| compound | space group | system | lab value | functional | remark | result |
|---|---|---|---|---|---|---|
| pyrite-type RuS2 | #205 | - | smallest direct gap 1.85 eV | PBE0 | - | calculated Eg^dir 2.948 eV |
| Pd2SrSiP | #107 | lattice parameters set to SrPd2GeP values | - | DFT-HSE06 | without LO-TO splitting | highest Γ-point phonon frequency 323 cm^-1 |
| Mo8Si3Ge | #89 | - | - | PET-MAD-S 1.6 (machine-learned potential) | - | average volume per atom 14.5 Å^3/atom |
| Cd4SSeTe2 | P3m1 | - | - | Stillinger-Weber (force field) | - | average volume per atom 29.9 Å^3/atom |
| TiSnS4 (titanium tin sulfide) | #82 | - | - | DFT-r2SCAN | - | softest optical mode frequency at q = 0 (negative if unstable) 80.80 cm^-1; directionally averaged lattice thermal conductivity κL at room temperature 1.917 W/m·K; κL,c(300 K) 2.579 W/m·K; orientation-averaged phonon thermal conductivity at room temperature for isotopically pure material 1.930 W/m·K |
| AgTaCl6 (silver tantalum chloride) | #148 | - | - | PET-OMAD-S+D3(BJ) (machine-learned potential) | without LO-TO splitting | highest Γ-point phonon frequency 374 cm^-1 |
| Co2Si (cobalt silicide) | #225 | - | Co2Si (C37, Pnma): density 7.28 g/cm³ | DFT-PBEsol | - | crystal density 6.873 g/cm3; average distance from each atom to its closest neighbor 2.254 Å; unit cell dimension a 5.205 Å; average of the 4 shortest interatomic distances from the Co site 2.254 Å |
| HfTiZn4Al2 | P-6m2 | - | - | DFT-r2SCAN | - | average volume per atom 16.0 Å^3/atom |
| InSe3 (indium selenide) | #1 | - | - | rVV10 | doubtful | hole conductivity effective mass (directional harmonic mean) 0.938 m_0 |
| Mg4P6N12S | I-43m | - | - | DFT-HSE06 | - | calculated Eg^dir 6.452 eV |
| Sr2CrNbO6 (strontium chromium niobium oxide) | #12 | - | - | BEEF-vdW | not the ground state | magnetic moment per atom 0.30 μB per atom |
| In2ZnSnN4 (indium zinc tin nitride) | #6 | - | - | MACE-MPA-0+D3(BJ) (machine-learned potential) | - | bulk modulus B 130 GPa |
| TiV2MoN4 | P3m1 | - | - | vdW-DF-cx | doubtful: it includes the strain energy of another functional's geometry | E_f -1.46 eV/atom |
| AlGa2BP4 | #111 | lattice parameters set to Ga2AlBAs4 values | - | DFT (LDA) | without LO-TO splitting | highest Γ-point phonon frequency 501 cm^-1 |
| TiMoRu3Ir3 intermetallic | #99 | - | - | DFT-r2SCAN | - | E_f -0.35 eV/atom |
| Mg3ZnO4 (magnesium zinc oxide) | #156 | -0.75% (0001) biaxial strain | - | mBEEF | - | average volume per atom 11.8 Å^3/atom |
| ScInSe2 | P63/mmc | -2% biaxial strain in the (0001) plane | - | DFT-HSE06 | - | calculated Eg^dir 1.886 eV; total energy per atom referenced to zero strain 5.891 meV per atom; average in-plane stress (tensile positive) -1.910 GPa |
| beta-PbO | #57 | -1% (100) biaxial strain | - | r2SCAN+rVV10 | - | longest O–neighbour distance in the first coordination sphere 2.445 Å; strain perpendicular to the (100) plane 0.561 % |
| Pb2MgSSe2 | #164 | - | - | DFT-HSE06 | - | calculated Eg^dir 1.153 eV |
| AlB4P5 | #160 | - | - | HISS | doubtful | calculated Eg^dir 2.468 eV |
| OsGe | P213 | - | - | DFT-PBEsol | - | average volume per atom 14.5 Å^3/atom |
| HfScPdAu3 | Imm2 | - | - | r2SCAN+SOC | - | N(E) within ~0.4 eV of EF 0.314 states/eV per atom; mixing enthalpy with respect to P4mm Sc2PdAu3 and P4mm Hf2PdAu3 -20.72 meV per atom |
| PtLi2In intermetallic | #123 | - | - | HISS | - | N(E) within ~0.2 eV of EF 0.304 states/eV per atom; average band velocity magnitude at EF 9.183 10⁵ m/s |
| CaZn3O4 (calcium zinc oxide) | #221 | - | - | DFT-PBEsol | - | bulk modulus B 159 GPa |